## Sn3Ge4Si3 in Cm
DFT (PBEsol) results
remark: doubtful: it relaxed to a cell whose proportions differ from the given one's by over 8%
frequency of the lowest Γ-point optical mode (negative values denote imaginary frequencies): 32.99 cm-1

## In2GaSb3 in P3m1
DFT (PBE) results
frequency of the lowest Γ-point optical mode (negative values denote imaginary frequencies): 31.00 cm-1

## Zn2NBr, sheet
DFT-LDA results
frequency of the lowest Γ-point optical mode (negative values denote imaginary frequencies): 75.72 cm-1

## SnSiO4 in P2
MACE-MPA-0 (machine-learned potential) results
frequency of the lowest Γ-point optical mode (negative values denote imaginary frequencies): 59.05 cm-1

## HgZn2STe2 in P3m1
DFT (PBE) results
frequency of the lowest Γ-point optical mode (negative values denote imaginary frequencies): 24.23 cm-1

## BAs (boron arsenide) in P63/mmc
DFT-LDA results
frequency of the lowest Γ-point optical mode (negative values denote imaginary frequencies): 30.12 cm-1

## In3GaPSb3 in Amm2
PET-MAD-S 1.6 (machine-learned potential) results
frequency of the lowest Γ-point optical mode (negative values denote imaginary frequencies): 37.38 cm-1

## Ca2TiSnO6 in I4/m
DFT-LDA results
frequency of the lowest Γ-point optical mode (negative values denote imaginary frequencies): -150.4 cm-1
average ε∞: 4.950
polarization-averaged long-wavelength refractive index: 2.225
signed birefringence (nε − nω): 0.029